DFT results

formula & system & functional & remark & N 1s BE (vs. E$_{vac}$ of the adsorbate-free surface, one-point calibration to experiment) [eV] & N 1s binding energy shift relative to the substrate peak [eV] & initial-state part of BE(N 1s) − BE(substrate N 1s) [eV] & final-state contribution to the N 1s core-level shift relative to the substrate peak [eV] \\
\hline
(0001) surface of β-Si$_{3}$N$_{4}$ with NH$_{2}$ and NH coverages of 6.0 and 6.0 nm⁻² & surface N atom (bonded to 2 H and Si, and to Al of the adsorbate; donating 2 H bonds to N; level with the adsorbate-free surface's top heavy atom) beside intact adsorbed AlMeCl2, coverage 0.67 per nm² & r2SCAN ΔSCF on r2SCAN+rVV10 geometries & its lab check passed, but had no case like this & 402.93 & 2.51 & 1.80 & 0.71 \\